Simulation summary

DFT (PBE) predicts that löllingite (iron diarsenide) has a polycrystalline shear modulus in the Voigt-Reuss-Hill approximation of 112.8 GPa, a polycrystalline Young's modulus (Hill) of 267.1 GPa, a Poisson's ratio from the Hill-averaged bulk and shear moduli of 0.183, a polycrystalline P-wave velocity of 6.250 km s⁻¹ and a speed of sound (shear waves, polycrystal) of 3.892 km s⁻¹.
DFT (PBE) predicts that Al$_{3}$V$_{3}$N$_{8}$ (space group R$\bar{3}$m) has a cell parameter a of 5.817 angstrom, a c lattice constant of 14.08 angstrom, a D$_{calc}$ of 4.175 g cm⁻³ and an average distance from each atom to its closest neighbor of 1.882 angstrom.
DFT (PBE) predicts that InGa$_{3}$Al$_{2}$N$_{6}$ (space group Cm) has a polycrystalline P-wave velocity of 7.460 km s⁻¹, a speed of sound (shear waves, polycrystal) of 4.238 km s⁻¹ and a Debye temperature from elastic constants of 612.1 K.
LAK predicts that TaNbO$_{5}$ (space group P2/m) ((100) in-plane biaxial strain of +1%) has a calculated smallest valence-to-conduction band gap at the same k-point of 2.291 eV.